Calculated properties

Within r2SCAN+U, CaMn3O(PO4)3 (space group P21/m) is found to have a volume magnetization μ_0M of 0.60 T.
Within DFT-r2SCAN, B2FeMg2Ni5 (space group #127) is found to have a volume magnetization μ_0M of 0.44 T and a spin polarization P at the Fermi energy of -23 %.
Cu12Mo3O36S5 (space group #6) was studied in DFT-r2SCAN, where its volume magnetization μ_0M equals 0.035 T.
Y4PdBi (space group P21/m) was studied in DFT-r2SCAN, where its volume magnetization μ_0M equals 0.031 T and its spin polarization P at the Fermi energy equals -1 %.
BaCuV2O7 (space group Pnma) was studied in DFT-r2SCAN, where its volume magnetization μ_0M equals 0.075 T.
Within r2SCAN+rVV10, C12H16CoN6O2S2 (space group #2) is found to have a volume magnetization μ_0M of 0.087 T.
Within r2SCAN+U+rVV10, Cl6KMgMn (space group #15) is found to have a volume magnetization μ_0M of 0.20 T.
BCoH2O6P (space group #152) was studied in r2SCAN+U, where its volume magnetization μ_0M equals 0.34 T.
Within DFT-r2SCAN, CeCo9Si4 (space group #140) is found to have a volume magnetization μ_0M of 0.75 T and a spin polarization P at the Fermi energy of 52 %.
Within r2SCAN+rVV10, Br8Li2NpSr (space group #2) is found to have a volume magnetization μ_0M of 0.092 T.
Within DFT-r2SCAN, Ca2O6TcY (space group #14) is found to have a volume magnetization μ_0M of 0.18 T.
FeCo2Pd6 (space group C2/m) was studied in DFT-r2SCAN, where its volume magnetization μ_0M equals 0.85 T and its spin polarization P at the Fermi energy equals -58 %.
RbPbVBr6 (space group C2) was studied in r2SCAN+U+rVV10, where its volume magnetization μ_0M equals 0.072 T.
braunite (Mn7O12Si) was studied in r2SCAN+U, where its volume magnetization μ_0M equals 1.61 T.
Within r2SCAN+U, GaO6V2 (space group #8) is found to have a volume magnetization μ_0M of 0.10 T.
Ba3MoO9Pu2 (space group #7) was studied in r2SCAN+U, where its volume magnetization μ_0M equals 0.29 T.
Within r2SCAN+U, NiO12Sb3Sr4 (space group #229) is found to have a volume magnetization μ_0M of 0.079 T and a spin polarization P at the Fermi energy of -57 %.
Ag5CuCl8 (space group I-4) was studied in r2SCAN+U+rVV10, where its volume magnetization μ_0M equals 0.063 T and its spin polarization P at the Fermi energy equals -24 %.
Ra2V3HP6O22 (space group P-1) was studied in r2SCAN+U, where its volume magnetization μ_0M equals 0.16 T.
PdPt4Rh3 (space group #139) was studied in DFT-r2SCAN, where its volume magnetization μ_0M equals 0.40 T and its spin polarization P at the Fermi energy equals 17 %.
Cs2O12Pu3Th (space group #148) was studied in r2SCAN+U, where its volume magnetization μ_0M equals 0.20 T.
CuK2S8U3 (space group #160) was studied in r2SCAN+rVV10, where its volume magnetization μ_0M equals 0.14 T and its spin polarization P at the Fermi energy equals 100 %.
Within r2SCAN+rVV10, BrF2Gd (space group #166) is found to have a volume magnetization μ_0M of 1.13 T.
Within DFT-r2SCAN, Fe13Pt3 (space group #38) is found to have a volume magnetization μ_0M of 2.21 T and a spin polarization P at the Fermi energy of -50 %.